Computed values

LiIrIn2 in Fm-3m was studied in TASK (remark: not checked against measurements), where its ballistic conductance per unit area across the (001) plane equals 0.779 ×10¹⁵ S/m², its ballistic conductance per unit area across the (110) plane equals 0.757 ×10¹⁵ S/m², its ballistic conductance per unit area across the (111) plane equals 0.770 ×10¹⁵ S/m² and its average Sharvin conductance per unit area over all plane orientations equals 0.768 ×10¹⁵ S/m².
Within ωB97M-V//ωB97X-D3(BJ), the gas-phase dissociative electron attachment e⁻ + CFBr → CF + Br⁻ (remark: not checked against measurements) is found to have a thermochemical onset at 0 K of -0.58 eV.